When an O atom (bonded to 4 In; 3.97 Å from the defect) at an O vacancy with one H 3.4 Å away (charge -1; as H on metal; the missing O was bonded to 1 In, 1 Ga and 2 Zn; the metals nearest to the vacant site are In at 1.4 Å, In at 2.1 Å, In at 2.1 Å, Zn at 3.0 Å and Ga at 3.4 Å) in amorphous indium gallium zinc oxide with an atomic ratio of In:Ga:Zn = 4:2:3 is calculated with r2SCAN (remark: such values missed their lab check; a learned potential made the glass; metals trap two of the electrons, and in HSE06 such forms are almost never as stable as charge +1), the quadrupole coupling C_Q of ¹⁷O is 2.35 MHz and the field-gradient asymmetry η is 0.26.
When an N atom (in C10H30N5Ta; bonded to 2 C and Ta, and to Hf of the surface; N-C 1.48 Å, N-Ta 2.70 Å, N-surface Hf 2.25 Å) of reacted Ta(NMe2)5 (split into C8H24N4Ta (on Hf and O) and C2H6N (on Hf)) on clean m-HfO₂(001) (surface coverage 0.95 nm⁻²) is calculated with r2SCAN ΔSCF on r2SCAN+rVV10 geometries (remark: its lab check passed, but had no case like this; the surface is metastable, as it has a lower form; includes a rearrangement of the slab; other products may be lower), the core-level N 1s binding energy (from the vacuum level of the adsorbate-free surface, calibrated to one measured line) is 402.89 eV.
When the reaction Ir(EtCp)(cod)* → Ir(cyclo[CCH2CH2CHCHCH2CH2CH])(EtCp)* + H* on Ir(211) precovered with 7.7 O per nm² (1.82 nm² cell, cod: 1,5-cyclooctadiene) is calculated with RPBE//rev-vdW-DF2 (remark: the barrier may be too high, as the path starts above the reactants' lowest state; any barrier to entering the layer is left out), the energy of the transition state relative to the gas-phase reactant is 2.40 eV.
When CHOH(ads) → COH(ads) + H(ads) on clean Si-terminated ZrSi₂(021), axes c < a < b is calculated with RPBE//rev-vdW-DF2 (remark: not checked against measurements), the reaction energy (each species adsorbed separately) is 0.01 eV.
We ran transition-state theory on ωB97M-V//r2SCAN+rVV10 on the reaction O-H* + TiBr4 → O-TiBr3* + HBr (first ligand exchange) on hydroxylated anatase TiO2(001), with 4.7 terminal OH per nm² (1.28 nm² cell) (remark: r2SCAN+rVV10 missed its lab check on barriers; a lower path may exist) and found that its log10 of the rate of crossing the barrier in s⁻¹ (from the gas at 1 Torr, per free site, 200 °C) is 1.8, its log10 of the rate of crossing the barrier in s⁻¹ (from the gas at 1 Torr, per free site, 300 °C) is 1.5 and its log10 of the rate of crossing the barrier in s⁻¹ (from the gas at 1 Torr, per free site, 400 °C) is 1.4.
When rock salt GaN with Zn on 16.7% of the cation sites and Ge on 16.7% of the cation sites (stress-free, one quasi-random Ga32Zn8Ge8N48 cell) is calculated with HSE06 on r2SCAN+rVV10 geometries (remark: not checked against measurements), the highest filled level relative to the wurtzite phase's (aligned at the anions) is -0.19 eV and the lowest empty level relative to the wurtzite phase's (aligned at the anions) is -0.96 eV.
When V_O with SH added, near the amorphous SiO₂/amorphous InGaZnO₄ interface (distance from interface 1 into the amorphous InGaZnO₄: 1.3 Å) is calculated with r2SCAN (remark: one site in one model; the passivant doesn't stay bonded at the defect; this method missed its lab check), the O-H bond length (charge state +5) is 1.008 Å, the harmonic O-H stretch wavenumber (charge state +5) is 2874 cm-1, the anharmonic O-H stretch wavenumber (charge state +5) is 2384 cm-1, the harmonic O-D stretch wavenumber (charge state +5) is 2093 cm-1 and the anharmonic O-D stretch wavenumber (charge state +5) is 1844 cm-1.
We ran r2SCAN ΔSCF on r2SCAN+rVV10 geometries on a C atom (bonded to N and 3 C) of intact adsorbed Ta(NtBu)(NEt2)3 on uncovered (110) face of molybdenum (surface coverage 0.65 nm⁻²) (remark: not checked against measurements) and found that its core-level C 1s binding-energy shift (relative to C bonded to N and 3 C in gaseous Ta(NtBu)(NEt2)3, after adding the adsorbate-free surface's work function) is 0.08 eV, its initial-state part of the C 1s shift (relative to C bonded to N and 3 C in gaseous Ta(NtBu)(NEt2)3, after adding the adsorbate-free surface's work function) is 1.99 eV and its final-state (screening) part of the C 1s shift (relative to C bonded to N and 3 C in gaseous Ta(NtBu)(NEt2)3, after adding the adsorbate-free surface's work function) is -1.91 eV.
We ran B3LYP-D4/C-PCM on the second activated complex in the rupture of the Si–N bond of Si(NH₂)(OH)₂–NHSiH₃ (a cluster mimicking silicon nitride) by H₂F₃⁻ in aqueous medium (3 further explicit waters, etchant at 1 mol/L, associative path; at this point: H transfer) and found that its Si-N distance (bond to the leaving group) is 1.817 Å and its magnitude of the imaginary frequency is 973 cm-1.
We ran PBEsol on the Ta–H complex (Ta_W–Hᵢ) in 2H-WS₂ [P6₃/mmc, no. 194] (2H polytype, at the measured lattice, charge 0, C2v symmetry, local vibrational mode: the highest of 4) and found that its harmonic wavenumber is 1617 cm-1.
When gaseous FeCpEt(CO)2 (name: dicarbonyl(cyclopentadienyl)(ethyl)iron) is calculated with B2GP-PLYP-D3(BJ)//ωB97X-D3(BJ) (remark: not checked against measurements; spin-contaminated), the vertical ionization energy is 8.00 eV, the adiabatic ionization energy is 7.94 eV and the anion vertical detachment energy is 0.56 eV.
We ran DD-PBE0 on HSE06 geometries on the Al–vacancy complex (Al_La–V_O) in hexagonal La₂O₃ [P-3m1, no. 164] (charge -2, spin 1, on the O site with 4 La at a mean 2.39 Å, about C1 symmetry, nucleus: La with 6 O at 2.38 to 2.84 Å, with the most spin) (remark: the ground state is unsure; probably depends on the cell's size) and found that its net spin on the atom (in its Voronoi cell) is 0.177 electrons.
We ran r2SCAN+rVV10//rev-vdW-DF2 on the reaction Ti(N(CH3)2)3Cp(g) + 6 H2(g) → Ti(s) + 3 HCN(g) + 8 CH4(g) (remark: this method missed its lab check, putting depositions too far uphill) and found that its electronic reaction energy is 0.09 eV, its reaction free energy with each gas at 1 bar (200 °C) is -2.93 eV, its reaction free energy with each gas at 1 bar (300 °C) is -3.63 eV and its reaction free energy with each gas at 1 bar (400 °C) is -4.31 eV.
We ran HSE06 on r2SCAN geometries on a Ga atom (bonded to 5 O; 2.95 Å from the defect) at an O vacancy holding two H (charge +2; as one H on metal and a hydroxyl; the missing O was bonded to 1 In and 2 Ga; nearest metals Ga at 1.8 Å, Ga at 1.9 Å, In at 2.5 Å, Ga at 3.2 Å and Ga at 3.6 Å) in amorphous In-Ga oxide (In:Ga = 1:5) (remark: such values missed their lab check; a learned potential made the glass) and found that its quadrupole coupling C_Q of ⁷¹Ga is -5.5 MHz.
We ran ωB97X-D3(BJ) on the gas-phase addition of N₂H₄ to RuOF₄ to form Ru(NH₂NH)(OH)F₄ (remark: spin-contaminated) and found that its activation entropy at 298 K and 1 bar (from separated reactants, singlet path) is -136.9 J/(mol K) and its zero-point contribution to the activation enthalpy (from separated reactants, singlet path) is -6.6 kJ/mol.
We ran HSE06 on r2SCAN geometries on an O atom (bonded to 1 Ga and 2 Zn; 3.47 Å from the defect) at interstitial H (charge -1; as a hydroxyl; nearest metals Zn at 2.4 Å, Ga at 2.4 Å, In at 2.7 Å, Zn at 2.8 Å and Zn at 2.8 Å) in amorphous indium gallium zinc oxide with an atomic ratio of In:Ga:Zn = 1:3:2 (remark: such values missed their lab check; a learned potential made the glass; metals trap two of the electrons, and in HSE06 such forms are almost never as stable as charge +1) and found that its quadrupole coupling C_Q of ¹⁷O is -2.89 MHz.